Task: estimate the GGA-PBEsol result for Rb₄GaVF₁₂ (No. 164) (uniaxially strained by +3% along [0001]) (remark: doubtful).
Answer: lattice parameter c 10.49 angstrom

When NaF (Fm-3m) is measured, the band gap is 11.6 eV (NaCl structure).
Task: estimate the GW (G0W0@PBE) result for rock-salt sodium fluoride.
Answer: calculated minimum direct energy gap 11.14 eV